With r²SCAN, we obtain for I substituting for Te (site 3 of 7) in HgZn7SeTe7 [Pm] (1 in 14) a substitution energy of 1.12 eV.

Calculations on a bismuth substitutional on platinum (Bi_Pt) in L12 PtCu₃ (substituted fraction x = 1/8) with HSE06 yield a substitution energy of 1.05 eV.

Calculations on a gallium substitutional on magnesium (Ga_Mg) in MgCu₂Zn₄ [No. 139] (substituted fraction x = 1/4) with HSE06 (remark: doubtful: it includes the strain energy of another functional's geometry) yield a substitution energy of 0.69 eV.

Calculations on Sb substituting for W in W [Im-3m] (1 in 32) with MACE-MPA-0 (machine-learned potential) yield a substitution energy of 2.32 eV.

With PET-OMAD-S (machine-learned potential), we obtain for a potassium substitutional on barium (K_Ba) (6-fold site) in Ba₂Ca₂PBiO [No. 107] (substituted fraction x = 1/10) a substitution energy of 1.39 eV.

Calculations on a germanium substitutional on nitrogen (Ge_N) (site 2 of 3) in Ba₂VN₃ [No. 64] (substituted fraction x = 1/12) with LDA (remark: doubtful: it includes the strain energy of another functional's geometry) yield a substitution energy of 3.53 eV.

Calculations on Sn substituting for Ti in Ba3Ti2O6 [I4/mmm] (1 in 6) with vdW-DF2 (remark: doubtful: it includes the strain energy of another functional's geometry) yield a substitution energy of 3.48 eV.

With rev-vdW-DF2, we obtain for a titanium substitutional on tin (Ti_Sn) in IrSn₂ [No. 225] (substituted fraction x = 1/16) (remark: doubtful: it includes the strain energy of another functional's geometry) a substitution energy of -1.15 eV.

With PBEsol, we obtain for Ag substituting for V in C15 TaV2 [Fd-3m] (1 in 16) a substitution energy of 0.66 eV.

Calculations on a zinc substitutional on cadmium (Zn_Cd) in Y₂CdGe₂ [No. 127] (substituted fraction x = 1/6) with HSE06 yield a substitution energy of 0.13 eV.

With r²SCAN, we obtain for a copper substitutional on gold (Cu_Au) (next to 4 Ag and 8 Au) in Au₅Ag₄ [No. 139] (substituted fraction x = 1/15) a substitution energy of 0.23 eV.

With PBEsol, we obtain for a magnesium substitutional on germanium (Mg_Ge) in A15 Mo₃Ge [No. 223] (substituted fraction x = 1/8) a substitution energy of 1.43 eV.

With PBEsol, we obtain for an indium substitutional on gallium (In_Ga) (site 4 of 5) in Ga₅AlNP₅ [No. 6] (substituted fraction x = 1/10) a substitution energy of 0.62 eV.

With LDA, we obtain for substitutional Na on the Sc site in CrB-type ScSi [Cmcm, no. 63] (substituted fraction x = 1/14) (remark: doubtful: it includes the strain energy of another functional's geometry) a substitution energy of 2.64 eV.

Calculations on N substituting for S in AuAg2S2 [I4/mmm] (1 in 10) with HSE06+D3(BJ) yield a substitution energy of 3.96 eV.

With PBEsol, we obtain for a lead substitutional on indium (Pb_In) (next to 1 As and 3 P) in In₂GaP₂As [No. 8] (substituted fraction x = 1/12) a substitution energy of 1.45 eV.

With r²SCAN, we obtain for a beryllium substitutional on copper (Be_Cu) in stannite-type Cu₂CdSiTe₄ (substituted fraction x = 1/8) a substitution energy of 0.76 eV.

With PBEsol, we obtain for Ni substituting for In (site 1 of 2) in InSb-IV [Cmcm] (1 in 12) a substitution energy of 0.68 eV.

With r²SCAN, we obtain for a copper substitutional on niobium (Cu_Nb) in A15 triniobium aluminide [No. 223] (substituted fraction x = 1/24) a substitution energy of 0.28 eV.

Calculations on a tantalum substitutional on niobium (Ta_Nb) in Ti₂NbB₄ [No. 71] (substituted fraction x = 1/5) with HSE06 yield a substitution energy of 0.01 eV.

With HSE06, we obtain for an iron substitutional on nickel (Fe_Ni) in eta-Ti₄Ni₂O (substituted fraction x = 1/8) a substitution energy of 1.18 eV.

With r²SCAN, we obtain for Pb substituting for Pd in Pd3In [Pm-3m] (1 in 24) a substitution energy of -0.26 eV.

With LDA, we obtain for a bismuth substitutional on tellurium (Bi_Te) (site 2 of 3) in Cd₂Zn₂SeTe₃ [No. 156] (substituted fraction x = 1/12) (remark: doubtful: it includes the strain energy of another functional's geometry) a substitution energy of 1.57 eV.

Calculations on Au substituting for Pd in Zr2PdAl3 [P63/mmc] (1 in 6) with r2SCAN+D3(BJ)-ATM+SOC yield a substitution energy of 0.20 eV.